Within r2SCAN with semicore states, amorphous In-Zn oxide (In:Zn = 5:1) (defect-free) (remark: such values missed their lab check, which had only other elements; a learned potential made the glass) is found to have a site-averaged absolute QCC (C_Q) of In-115, mean across 7 quenched structures of 220 MHz, a mean absolute C_Q(¹¹⁵In), min. of 7 quenched samples of 204 MHz, a maximum over 7 quenched structures of the average absolute quadrupolar coupling C_Q for ¹¹⁵In of 227 MHz and a 1σ configurational spread of the mean ¹¹⁵In quadrupole coupling magnitude C_Q among 7 quenched configurations of 8 MHz.
The 36 In atoms in amorphous oxide of In and Ga in the atomic ratio 1:1 (defect-free, quenched sample 7) was studied in r2SCAN with semicore states (remark: such values missed their lab check, which had only other elements; a learned potential made the glass), where its site-averaged absolute value of C_Q for ¹¹⁵In (all In sites) equals 237 MHz, its mean absolute ¹¹⁵In quadrupolar coupling constant C_Q over the 16 sites coordinated by 5 O atoms equals 252 MHz and its mean absolute ¹¹⁵In quadrupolar coupling constant C_Q over the 19 sites coordinated by 6 O atoms equals 217 MHz.